Simulation summary

* Si–O scission in Si(OH)₃-OH by HF(aq), plus 6 explicit H2O, etchant conc. 1 M, proceeding associatively: r²SCAN-D4/SMD//B3LYP-D4 (remark: this method missed its lab check; the change with temperature is unreliable) per-bond log10 TST rate (rate in s⁻¹) for 1 M etchant at T = 80 °C 3.8
* (101̄0) surface of β-Si₃N₄ with NH₂ and NH coverages of 4.5 and 4.5 nm⁻², B atom (bonded to 3 Cl, and to N of the surface) of intact adsorbed BCl3, surface coverage 0.76 nm⁻²: r²SCAN on r²SCAN+rVV10 geometries B Bader charge (ground state) 2.09 e, Bader charge on core-ionised B, counting the hole's positive charge 0.74 e, ΔN_Bader of the adsorbate (core-hole state minus ground state, overestimates charge transfer) 0.58
* SnF₃-OSn(OH)₃ cluster model of SnO₂ at the third transition state of tin–oxygen bond scission by HF₂⁻ in water, 3 further explicit waters, etchant at 1 mol/L, a path on which the metal first binds the new group; at this point: Sn-O breaks: B3LYP-D4/C-PCM r(Sn–O_leaving) 2.706 angstrom, abs(ν_imag) 69 1/cm
* reaction Ir(EtCp)(chd)* → Ir(EtCp)* + chd* on Ir(100), chd: 1,3-cyclohexadiene: RPBE//rev-vdW-DF2 (remark: this method puts whole depositions too far uphill; an adsorbed state has a lower form, perhaps behind a barrier) reaction energy with each species adsorbed separately -3.45 eV
* amorphous Ga-Zn mixed oxide with a molar Ga-to-Zn ratio of 1:5, O atom (bonded to 4 Zn at 1.95 to 2.08 Å) (the higher in coupling of 2 such), quenched structure 4, no defects: DFT-r2SCAN (remark: such values missed their lab check; a learned potential made the glass) C_Q(¹⁷O) 2.22 MHz, EFG asymmetry parameter η 0.86
* Sc at the Σ3 (112)[11̄0] CTB in BCC Mo, number of solute atoms per unit GB area = 1.37 nm⁻²: RPBE (remark: the same calculation in r2SCAN missed its lab check; the solute's site lies off the boundary plane) segregation energy at the most favorable segregation site, referenced to the lowest-energy bulk Mo site (negative means segregation is favorable) 0.01 eV
* amorphous In-Ga-Zn-O (In:Ga:Zn = 3:1:1), O atom (bonded to 4 In; 3.61 Å from the defect) at an O vacancy (charge 0; the missing O was bonded to 2 In and 2 Zn; nearest metals In at 1.6 Å, In at 1.8 Å, Zn at 2.3 Å, Zn at 2.5 Å and Zn at 3.2 Å): LAK on r²SCAN geometries (remark: such values missed their lab check; a learned potential made the glass; includes a lasting rearrangement of the glass) C_Q(¹⁷O) -3.10 MHz
* 4H-silicon carbide, Be at the Si position (Be_Si), 4H polytype, charge 0, spin 1, on the hexagonal site of Si, about Cs symmetry, nucleus: Si with 4 C at 1.87 to 1.90 Å, 1.87 Å from the atom with the most spin, mean of 2 alike, the lower in isotropic coupling's size of 2 such: r²SCAN on HSE06 geometries net spin within the atom's Voronoi cell 0.006 electrons
* pristine (001) facet of m-HfO₂, surface O atom (bonded to 2 Hf, and to Al of the adsorbate; 0.1 Å above the adsorbate-free surface's top heavy atom) beside reacted AlCl3 (split into AlCl2 (on Hf and O) and Cl (on Hf)), surface coverage 0.95 nm⁻²: PBEsol ΔSCF on r²SCAN+rVV10 geometries (remark: its lab check passed, but had no case like this; the surface is metastable, as it has a lower form; other products may be lower) O 1s binding energy (referenced to the vacuum level of the adsorbate-free surface, calibrated to one measured line) 536.32 eV, O 1s core-level shift with respect to the substrate line 0.14 eV
* freestanding (101)-oriented ZrO₂ thin film 8 cation layers thick, cut from the ferroelectric orthorhombic Pca2_1 phase, c-axis polarization, NH-for-O substitution on both sides of the slab (3 per side, cell area 37 Å²): r²SCAN+rVV10 (remark: not checked against measurements; it may have no barrier to the lower form; only metastable) ⟨q_Bader⟩ of cations in cation layer 7 (numbered from the surface that P points to) 2.62 e, ⟨q_Bader⟩ of cations in cation layer 8 (numbered from the surface that P points to) 2.52 e
* Y₂O₃ glass, one triplet O2 molecule, at one cell's bottleneck, in a ring of 4 Y and 4 O atoms, centred 1.74 Å from the nearest atom of the undisturbed glass, closest contact O to O 2.08 Å: r²SCAN on r²SCAN+rVV10 geometries (remark: not checked against measurements; a learned potential made the glass; the search can miss sites where the gas takes an electron or reacts; for the intact gas, which may also react with the glass; the gas is partly an ion, which semilocal DFT favours; some of the gas's spin passes to the glass; the barrier is only a lower bound for its path) activation energy of permeability (peak of the lowest-barrier path across the glass, gas-phase reference) 1.78 eV, diffusion activation energy E_D (maximum along the most favourable pathway through the glass, measured from the most stable site) 1.54 eV
* clean CoSi₂(111) surface with Si–Co–Si trilayer termination, Ru atom (in O3Ru; bonded to 3 O, and to Si and 2 Co of the surface) of reacted RuO4 (split into O3Ru (on Co and Si) and O (on Co and Si)), surface coverage 0.91 nm⁻²: r²SCAN+rVV10 (remark: other products may be lower) minimum Ru–O bond length 2.01 angstrom, d_max(Ru–O) 2.10 angstrom, r(Ru_ads–Si_surf) 2.36 angstrom, shortest Ru–Co bond length to the surface 2.59 angstrom, longest Ru–Co bond length to the surface 2.62 angstrom, z coordinate relative to the highest non-hydrogen atom of the slab without adsorbate 0.9 angstrom
* HfSiO4 (I41/amd), B on Si's site next to a vacancy of O, charge +2, spin 1/2, about Cs symmetry, nucleus: Hf with 8 O at 2.10 to 2.31 Å, 4.07 Å from the atom with the most spin: PBEsol on HSE06 geometries (remark: the isotropic part lacks core polarization) ¹⁷⁷Hf isotropic hyperfine parameter a_iso -6.93 MHz, axial part (A∥ − A_iso)/2 of the ¹⁷⁷Hf hyperfine tensor 1.36 MHz
* atomic Mo on Mo₃Si(110), Si termination, precovered by 17.7 Si per nm², surface cell area 1.35 nm²: rev-vdW-DF2 (remark: the surface itself rearranges; an adsorbed state may be short-lived; the search may have missed a lower arrangement of the layer) sum of net atomic Bader charges over the adsorbate 0.16 e, change in surface work function after adsorption -0.09 eV, largest harmonic frequency of the adsorbed species 201 1/cm
* diamond cubic Si (Fd-3m), Bi on Si's site next to interstitial Si, charge 0, spin 1/2, about Cs symmetry, nucleus: Si with 4 Si at 2.33 to 2.41 Å, 3.22 Å from the atom with the most spin, mean of 2 alike: r²SCAN on HSE06 geometries (remark: the isotropic part lacks core polarization) ²⁹Si isotropic hyperfine coupling constant -21.5 MHz, axial component b of the ²⁹Si hyperfine tensor (A∥ = a + 2b) -0.89 MHz
* Q³ α-cristobalite SiO₂(101) surface (4.9 SiOH nm⁻²), loss peak (mostly the O-H stretch of weakly hydrogen-bonded OH bonded to Si; the lower in wavenumber of 2 such) in the infrared difference spectrum (after less before, reacting groups only, field normal to the surface, 20 cm-1 line width) of the step O-SiMe3* + ZrCl4 → O-ZrCl3* + SiMe3Cl (earlier: SiMe3(NMe2) binds at O-H and loses NMe2 as HNMe2), cell area 1.6 nm²: r²SCAN+rVV10 (remark: not checked against measurements; the product may have lower forms) lost infrared intensity, normalised to one cell and quoted for a single line of matching height 15 km/mol
* amorphous In-Ga mixed oxide with a molar In-to-Ga ratio of 2:1, O atom (of a hydroxyl; neighbours In at 2.17 Å (which has 6 O), In at 2.20 Å (6 O), In at 2.27 Å (6 O); H at 0.974 Å; 0.97 Å from the defect) at an O vacancy holding two H (charge +2; as one H on metal and a hydroxyl; the missing O was bonded to 1 In and 2 Ga; nearest metals Ga at 2.0 Å, Ga at 2.1 Å, In at 2.4 Å, In at 3.0 Å and Ga at 3.7 Å): DFT-r2SCAN (remark: such values missed their lab check; a learned potential made the glass) C_Q(¹⁷O) -5.56 MHz, EFG asymmetry parameter η 0.39
* dititanium nitride (#136), B bound to the Ti vacancy, B coordinated by 1 N: DFT-r2SCAN minimum B-N distance 1.54 angstrom, B–vacancy distance (vacancy on the nearest ideal Ti site) 1.31 angstrom
* inward diffusion of N into Si-terminated hexagonal MoSi₂(101̄1), weakest-bound N_ads of 4 per cell (5.6 atoms nm⁻²), starting in the first 2.15 Å below the surface and ending 2.15–4.3 Å below it, both at minimum-energy sites, coadsorbates staying on the surface: RPBE + harmonic transition-state theory on rescaled rev-vdW-DF2 geometries and vibrations (remark: not checked against measurements; the layer reconstructs the surface, and other reconstructions may be lower; metastable, as a structure with another adatom moved lies lower; a lower route may have been missed) log10 k (k in s⁻¹) at 200 °C -10.5, log10 k (k in s⁻¹) at 300 °C -6.4, log10 k (k in s⁻¹) at 400 °C -3.5
* amorphous In-Ga-Zn-O (In:Ga:Zn = 1:2:1), O atom (bonded to 1 Ga and 2 Zn; 1.75 Å from the defect) at an O vacancy holding two H (charge +2; as one H on metal and a hydroxyl; the missing O was bonded to 2 Ga and 1 Zn; nearest metals Ga at 1.7 Å, Zn at 2.1 Å, Ga at 2.9 Å, Ga at 3.1 Å and Zn at 3.3 Å): DFT-r2SCAN (remark: such values missed their lab check; a learned potential made the glass; includes a lasting rearrangement of the glass; the sign means little, as η is near 1) C_Q(¹⁷O) -3.58 MHz, EFG asymmetry parameter η 0.94
* aqueous conversion of [Ti(C2O4)(H2O)4]⁺ (octahedral, doublet, ligand bound by 2 carboxyl O) to [Ti(C2O4)(H2O)5]⁺ (pentagonal bipyramidal, doublet, ligand bound by 2 carboxyl O), balanced by liquid water; ligand, in any protonation state: oxalate: r²SCAN-D4/SMD//B3LYP-D4 with no outer waters (remark: not checked against measurements) standard free energy change ΔG° at 25 °C 10.1 kJ mol⁻¹
* Ga₂O₃ in the amorphous phase, O atom (bonded to 3 Ga at 1.82 to 2.00 Å) (the higher in coupling of 2 such), quenched structure 7, no defects: HSE06 on r²SCAN geometries (remark: such values missed their lab check; a learned potential made the glass) C_Q(¹⁷O) 6.76 MHz
* reaction Ru(C2H5)Cp(CO)2* → Ru(C2H5)(CO)2* + (Cp)* on Ru(0001) precovered with 3.1 C2H5 per nm², surface cell area 1.59 nm²: harmonic transition-state theory on optB88-vdW//rev-vdW-DF2 (remark: the same calculation in rev-vdW-DF2 missed its lab check on clean surfaces' barriers; the barrier may be too high, as the path starts above the reactants' lowest state; the path may rise further; only an estimate, as no saddle converged; may be too fast, as any rise to the separated fragments isn't counted) log10 of the forward rate coefficient in s⁻¹ at 200 °C 6.4, log10 of the forward rate coefficient in s⁻¹ at 300 °C 7.7, log10 of the forward rate coefficient in s⁻¹ at 400 °C 8.5
* zinc-blende ZnSe (F-43m), P on Se's site, net spin 1 μB at charge 0 and 0 μB at charge -1: DFT-HSE06 (remark: such energies were too low in their lab check) vertical optical emission energy, conduction band to defect, charge 0 before capture 1.70 eV, vertical photoionization energy for hole emission from charge state 0 0.72 eV
* rutile germanium dioxide (#136), vacancy-F pair (V_O–F_O), charge 0, spin 1/2, about C2v symmetry, nucleus: O with 3 Ge at 1.84 to 1.99 Å, 1.99 Å from the atom with the most spin, mean of 4 alike: DFT-HSE06 ¹⁷O isotropic hyperfine coupling constant -70.0 MHz, uniaxial hyperfine constant b of the oxygen-17 nucleus (A∥ = a + 2b) -7.38 MHz, ¹⁷O NQCC 7.50 MHz, EFG asymmetry parameter η 0.16, net spin within the atom's Voronoi cell 0.048 electrons, s contribution to the site's PAW-sphere spin magnetisation 0.008 electrons
* gas-phase dissociative ionization e⁻ + Ti(C5Me5)H3 → Ti(C5Me5)H2 + H⁺ + 2 e⁻: r²SCAN-D4//ωB97X-D3(BJ) (remark: not checked against measurements) thermodynamic energy threshold E_thr at 0 K 16.17 eV
* tantalum aluminum carbide Ta₂AlC (#194), Li interstitial defect (Liᵢ): optB86b-vdW on r²SCAN geometries (remark: not checked against measurements) E_sol(Li) vs. bulk Li 1.54 eV
* shorted metal-ferroelectric-metal structure of Pca2_1 Hf₀.₅Zr₀.₅O₂(001) with Mo(110) as top and bottom electrodes, 8 cation planes thick, ordered alloy, bcc Mo strained to fit the film, abrupt single-domain model, polarization counted from cubic fluorite, with Zr in place of all the outermost cations at its top interface, polarized toward the top interface: PBEsol on r²SCAN+rVV10 geometries (remark: not checked against measurements) electric field across the film thickness (negative when opposing the polarisation) 2.9 MV/cm
* the aqueous oxidation of the Si-Si bond of SiH(SiH3)F-SiH3 (a cluster model of silicon) by H2O2 with F⁻, 3 further explicit waters, etchant at 1 mol/L, its parts already together, multistep oxidation: ωB97M-V/C-PCM//B3LYP-D4 (remark: this method missed its lab check) ΔG of the reactant complex vs. separated reactants (25 °C) 14.4 kJ mol⁻¹, free energy of the adduct intermediate relative to the isolated reactants at 25 °C 13.3 kJ mol⁻¹, relative Gibbs energy of TS2 at 25 °C (forming Si–O, breaking Si–Si and O–O, 3 H transfers, separated reactants = 0) 44.4 kJ mol⁻¹, ΔG_PC relative to isolated reactants (T = 25 °C) -538.2 kJ mol⁻¹
* MgZnO2 (Pmc21), Mo on Zn's site, an ordered alloy: DD-RSH-CAM ZPL energy for electron capture by the +3 charge state 3.42 eV, relaxation energy E_rel (electron capture, initial charge +3) 1.20 eV, mean phonon energy of the q → q − 1 electron-capture transition with q = +3 94 meV, classical NMP barrier (e⁻ capture, initial charge state +3) 1.03 eV, vertical emission energy for radiative electron capture by the +3 state 2.22 eV, free-to-bound emission linewidth at 300 K (electron capture in charge state +3) 0.81 eV
* HZO (#7), W-Ga pair (W_Hf–Ga_Hf), polar orthorhombic phase, Hf and Zr in alternate (001) planes, charge -2, spin 3/2, about C1 symmetry, nucleus: W with 6 O at 2.05 to 2.20 Å, part of the defect and with the most spin: PBEsol on HSE06 geometries (remark: transition-metal guests' couplings missed their lab check; much of the isotropic part may be the PAW potential's error; the PAW potential made test molecules' isotropic parts too large; the orbital term is left out, and may be large; the isotropic part lacks core polarization) isotropic component of the ¹⁸³W hyperfine interaction -73.5 MHz
* the gas-phase dissociation W(CO)5(NMe3) → W(CO)4(NMe3) + CO: r²SCAN-D4//ωB97X-D3(BJ) (remark: not checked against measurements) bond dissociation energy (BDE) at 0 K 1.87 eV